the aqueous cleavage of the Si-F bond of Si(OH)3-F by water (helped by NH4⁺), 3 further explicit waters, etchant at 1 mol/L, associative path by LC-ωPBE-D3(BJ)/SMD//B3LYP-D4 (remark: this method missed its lab check) -> Δ‡G at 25 °C (greatest increase from the reactants or any preceding local minimum) 73.8 kJ mol⁻¹, log₁₀(k_TST/s⁻¹) per bond (25 °C, [etchant] = 1 M) -0.1
silicon–bromine bond cleavage by HF in aqueous media on a halogen-etched silicon surface modeled as a SiH2(SiH3)–Br cluster, 3 further explicit waters, etchant at 1 mol/L, associative path by r2SCAN-D4/SMD//B3LYP-D4 (remark: this method missed its lab check; rough, as its top isn't a saddle) -> Δ‡G at 25 °C (greatest increase from the reactants or any preceding local minimum) 32.6 kJ mol⁻¹, log₁₀(k_TST/s⁻¹) per bond (25 °C, [etchant] = 1 M) 7.1
the aqueous cleavage of the Zn-O bond of Zn(OH)(H2O)2-OGa(OH)2(H2O) (a cluster model of an oxide of In, Ga, Zn or Sn, such as IGZO or ITO) by H2O2 (keeping its O-O bond), 3 further explicit waters, etchant at 1 mol/L, an alternative to the lowest path found, a path on which the metal first binds the new group by ωB97M-V/C-PCM//B3LYP-D4 (remark: this method missed its lab check; the metal has fewer neighbors than in many solids, so may react far more easily than its film; the metal may hold too few waters; ωB97M-V's barriers on metals are below measured ones; forms with a further bridge, which can be much lower, were left out) -> Δ‡G at 25 °C (greatest increase from the reactants or any preceding local minimum) 25.4 kJ mol⁻¹
aqueous cleavage of the Hf-O bond of Hf(OH)3-OAl(OH)2(H2O) (a cluster model of doped or mixed HfO2) by HF, 3 further explicit waters, etchant at 1 mol/L, a path on which the metal first binds the new group by ωB97M-V/SMD//B3LYP-D4 (remark: this method missed its lab check; the metal has fewer neighbors than in many solids, so may react far more easily than its film; the metal may hold too few waters; ωB97M-V's barriers on metals are below measured ones; forms with a further bridge, which can be much lower, were left out) -> Δ‡G at 25 °C (greatest increase from the reactants or any preceding local minimum) 51.7 kJ mol⁻¹, log₁₀(k_TST/s⁻¹) per bond (25 °C, [etchant] = 1 M) 3.7
aqueous-phase Ge–N bond scission by F⁻ in the model cluster Ge(OH)3-NHGe(OH)3 for the oxidised surface of germanium nitride, 3 further explicit waters, etchant at 1 mol/L, associative path by PBE0-D3(BJ)/SMD//B3LYP-D4 (remark: this method missed its lab check) -> Δ‡G at 25 °C (greatest increase from the reactants or any preceding local minimum) 45.0 kJ mol⁻¹, log₁₀(k_TST/s⁻¹) per bond (25 °C, [etchant] = 1 M) 4.9
aqueous cleavage of the Si-Si bond of SiH(OSiH3)2-SiH3 (a cluster model of silicon's native oxide) by water, 3 further explicit waters, in pure water, associative path by LC-ωPBE-D3(BJ)/SMD//B3LYP-D4 (remark: this method missed its lab check) -> Δ‡G at 25 °C (greatest increase from the reactants or any preceding local minimum) 112.3 kJ mol⁻¹, base-10 logarithm of the per-bond Eyring rate (s⁻¹) in neat water at 25 °C -6.9
the aqueous cleavage of the Si-N bond of SiF3-N(SiH3)2 (a cluster model of silicon nitride) by acid hydrolysis with H3O⁺, 3 further explicit waters, etchant at 1 mol/L, associative path by DLPNO-CCSD(T)/CBS//B3LYP-D4 plus ωB97M-V/SMD solvation (remark: this method missed its lab check; ωB97M-V's Si-N barriers are far below those from measured etch rates) -> Δ‡G at 25 °C (greatest increase from the reactants or any preceding local minimum) 84.6 kJ mol⁻¹, log₁₀(k_TST/s⁻¹) per bond (25 °C, [etchant] = 1 M) -2.0
the aqueous cleavage of the Si-F bond of Si(OH)F2-F by water (helped by HF), 3 further explicit waters, etchant at 1 mol/L, an alternative to the lowest path found, associative path by DLPNO-CCSD(T)/CBS//B3LYP-D4 plus ωB97M-V/SMD solvation (remark: this method missed its lab check) -> Δ‡G at 25 °C (greatest increase from the reactants or any preceding local minimum) 74.0 kJ mol⁻¹
the aqueous cleavage of the Si-Si bond of Si(SiH3)2(OH)-SiH3 (a cluster model of silicon) by HF2⁻, 2 further explicit waters, etchant at 1 mol/L, associative path by DLPNO-CCSD(T)/CBS//B3LYP-D4 plus ωB97M-V/SMD solvation (remark: this method missed its lab check) -> Δ‡G at 25 °C (greatest increase from the reactants or any preceding local minimum) 80.6 kJ mol⁻¹, log₁₀(k_TST/s⁻¹) per bond (25 °C, [etchant] = 1 M) -1.3
Si-F bond breaking on halogen-etched silicon with H2O as the attacking species (SiH(SiH3)2-F cluster, aq.), 3 further explicit waters, in pure water, associative path by PBE0-D3(BJ)/SMD//B3LYP-D4 (remark: this method missed its lab check) -> Δ‡G at 25 °C (greatest increase from the reactants or any preceding local minimum) 64.2 kJ mol⁻¹, base-10 logarithm of the per-bond Eyring rate (s⁻¹) in neat water at 25 °C 1.6
aqueous-phase H2O2 oxidation of the Si-H bond in SiH3-H, 3 further explicit waters, etchant at 1 mol/L, one-step oxidation by r2SCAN-D4/SMD//B3LYP-D4 (remark: this method missed its lab check) -> Δ‡G at 25 °C (greatest increase from the reactants or any preceding local minimum) 99.3 kJ mol⁻¹, log₁₀(k_TST/s⁻¹) per bond (25 °C, [etchant] = 1 M) -4.6
HF-mediated Sn–O bond scission in the SnO2 model cluster Sn(OH)3-OSn(OH)3 in water, 1 further explicit water, etchant at 1 mol/L, a path on which the metal first binds the new group by ωB97M-V/SMD//B3LYP-D4 (remark: this method missed its lab check; the metal has fewer neighbors than in many solids, so may react far more easily than its film; the metal may hold too few waters; ωB97M-V's barriers on metals are below measured ones; forms with a further bridge, which can be much lower, were left out) -> Δ‡G at 25 °C (greatest increase from the reactants or any preceding local minimum) 54.2 kJ mol⁻¹, log₁₀(k_TST/s⁻¹) per bond (25 °C, [etchant] = 1 M) 3.3